[PBE0-D3(BJ)//ωB97X-D3(BJ)] the gas-phase dissociative electron attachment e⁻ + BF3(SMe2) → BF2(SMe2)⁻ (as loosely held pieces) + F (remark: not checked against measurements): thermochemical threshold energy at 0 K = 6.29 eV
[rev-vdW-DF2] CH3N(CH3)CH2CHN(CH2)CH3 adsorbed on Al/Co-terminated CoAl(110): shortest bond from adsorbate C to surface Co = 2.01 Å, shortest bond from adsorbate N to surface Al = 2.06 Å, longest C-N bond length within the adsorbate = 1.51 Å, C-C bond length within the adsorbate = 1.53 Å
[HSE06 ΔSCF on r2SCAN geometries] amorphous In-Ga-O with In:Ga = 2:1, In atom (neighbours O at 2.02, 2.09, 2.10, 2.19 and 2.29 Å; nearest metal In at 3.22 Å; 2.44 Å from the defect) at an O vacancy (charge +2; the missing O was bonded to 1 In and 2 Ga; nearest metals Ga at 2.1 Å, In at 2.4 Å, Ga at 2.6 Å, In at 3.3 Å and In at 3.3 Å) (remark: not checked against measurements; a learned potential made the glass; without the cell's charged background, about 0.2 eV higher per unit of positive charge): core-level In 3d binding-energy shift (relative to its element's mean in the defect-free film) = 0.11 eV
[optB88-vdW//rev-vdW-DF2] SiC adsorbed on Co/Si-terminated CoSi(100) (remark: the same calculation in rev-vdW-DF2 missed its lab check): formation energy (against CH4(g), SiH4(g) and H2(g)) = 1.74 eV
[ωB97M-V/C-PCM//B3LYP-D4] Ge–Ge bond scission in the Ge model cluster GeH₂(GeH₃)–GeH₃ by F⁻(aq), microsolvated by 3 additional H2O, c(etchant) = 1 mol/L, direct path without an adduct (remark: this method missed its lab check): Gibbs energy of the reactant complex relative to the separated reactants (25 °C) = 48.2 kJ/mol, Gibbs energy of the intermediate relative to the separated reactants (with the bond broken and a new group on the center, 25 °C) = 131.5 kJ/mol, Gibbs energy of the second transition state relative to the separated reactants (Ge-O forms and H transfer, 25 °C) = 148.0 kJ/mol, Gibbs energy of the product complex relative to the separated reactants (25 °C) = 71.1 kJ/mol
[HSE06//r2SCAN+rVV10] hydroxylated monoclinic ZrO2(001), with 7.5 bridging OH per nm² (remark: a thin slab's edges, which may be those of its other face): valence band maximum relative to the vacuum level = -7.85 eV, conduction band minimum relative to the vacuum level = -2.32 eV
[r2SCAN+rVV10] clean (111) surface of copper, reaction Ru(tmm)(CO)3 → Ru(tmm)(CO)2* + CO* (Ru(tmm)(CO)3 = tricarbonyl(trimethylenemethane)ruthenium) at a full inhibitor layer of ethanol (bound by EtOH → C2H5O* + ½ H2; 4.7 per nm²), slab cell with a surface area of 1.48 nm² (remark: the inhibitors move aside, over an unknown barrier): reacting Ru-C distance at the transition state = 2.45 Å, reacting C-Cu distance at the transition state = 1.86 Å
[r2SCAN] cubic C1 Si1 (space group F4̄3m), under uniaxial tension along [111], all other stress components relaxed (remark: not checked against measurements): engineering tensile strain at the peak stress = 15 %
[optB88-vdW//rev-vdW-DF2] the reaction H2* + Br* → HBr* + H* on Si-terminated C54-TiSi2(111) (remark: not checked against measurements): reaction energy (each species adsorbed separately) = 0.74 eV
[r2SCAN+rVV10] rs-AlN with 50 cation% Lu, 0 GPa, Al₂₄Lu₂₄N₄₈ quasirandom supercell, single configuration: volume per cation site = 22.18 Å³
[r2SCAN+rVV10//rev-vdW-DF2] Si-terminated NbSi₂(101̄2) with an adlayer of N atoms, lateral cell area: 1.53 nm² (remark: not checked against measurements): mean formation energy per adsorbate (0.7 per nm², against N2(g)) = -1.27 eV
[scalar-relativistic Hartree-Fock] isolated neutral O–Os atom pair, lowest state identified, atoms colliding head-on, vs. initial relative kinetic energy (remark: not checked against measurements; lacks spin-orbit coupling, which matters here): distance of closest approach (at 1 eV) = 1.444 Å, distance of closest approach (at 3 eV) = 1.387 Å, distance of closest approach (at 10 eV) = 1.238 Å, distance of closest approach (at 30 eV) = 1.075 Å, distance of closest approach (at 100 eV) = 0.869 Å
[CCSD(T)//ωB97X-D3(BJ)] dipolar dissociation (DD) channel e⁻ + CHF₂I → F⁻ + [CHFI]⁺ + e⁻ (gas phase) (remark: not checked against measurements): thermochemical threshold energy at 0 K = 9.66 eV
[harmonic transition-state theory on optB88-vdW//rev-vdW-DF2] SiHCl₂* → SiHCl* + Cl* on Si-terminated HfSi(210) (b < c < a) (remark: the same calculation in rev-vdW-DF2 missed its lab check on barriers): log10 of the forward rate constant in s⁻¹ (200 °C) = 11.9, log10 of the forward rate constant in s⁻¹ (300 °C) = 12.1, log10 of the forward rate constant in s⁻¹ (400 °C) = 12.2, log10 of the backward rate constant in s⁻¹ (300 °C, per site at unit coverages) = 8.8
[r2SCAN+rVV10] clean TiN (100) facet, bis(ethylcyclopentadienyl)ruthenium adsorbed, slab cell with a surface area of 1.16 nm² (remark: not checked against measurements; its electronic state is in doubt): molecular adsorption energy (negative if bound) = -1.09 eV
[PBEsol + Landauer transport] Ti substituting for Ru at the Σ3 (112)[1-10] symmetric tilt grain boundary in CsCl-type RuAl, 2.29 solute atoms per nm² (remark: the same calculation in r2SCAN missed its lab check on pure metals' clean boundaries; the solute changed the boundary's structure; may not be converged): specific resistance added to the clean boundary's = 0.462 fΩ m², specific resistance = 1.08 fΩ m², mean electron reflection probability = 59.7 %, Landauer conductance per area = 0.5509 ×10¹⁵ S/m²